{"formula": "As5BGa4", "sg": "#160", "xc": "DFT (r2SCAN)", "unit-cell parameter a [Å]": 3.896, "c-axis length [Å]": 47.84}
{"formula": "L12 FePd3", "case": "Al_Fe, x_Al = 12.5%", "xc": "DFT-PBEsol", "unit-cell parameter a [Å]": 3.829, "mean dopant-site bond length (CN = 12) [Å]": 2.718, "per-atom volume change ΔV/V_0 [%]": 0.112}
{"formula": "AlGa4N3P2", "sg": "#5", "xc": "DFT-PBEsol", "unit-cell parameter a [Å]": 10.76, "lattice constant b [Å]": 4.874, "c-axis length [Å]": 7.615, "crystallographic density D_x [g/cc]": 4.773, "mean nearest-neighbour (NN) spacing [Å]": 2.026, "angle β between the conventional lattice vectors a and c [°]": 134.4}
{"formula": "TaCo4Ag", "sg": "F-43m", "case": "Au substituting for Ag, 1 in 4", "xc": "DFT-PBEsol", "unit-cell parameter a [Å]": 6.631, "mean dopant-site bond length (CN = 16) [Å]": 2.779, "per-atom volume change ΔV/V_0 [%]": 0.069}